compound; space group; case; theory; result
SnZnTe2; P4/mmm; -; DFT-LDA; atomic volume 24.6 Å³ per atom
Rb4CuBiBr3; P-6m2; -; GGA-PBEsol; D(E) averaged from about 0.2 eV below to about 0.2 eV above E_F 0.312 states/eV per atom
tetragonal K2SnBr6; P4/mnc; -1.2% biaxial strain in the (001) plane; MACE-MPA-0 (machine-learned potential); "total energy per atom referenced to zero strain 0.404 meV per atom; ⟨σ_∥⟩ (tension positive) -0.138 GPa"
Sr2ZrTiO6; P4/mcc, No. 124; -; PBE+U; conduction-band effective mass 0.77 m_e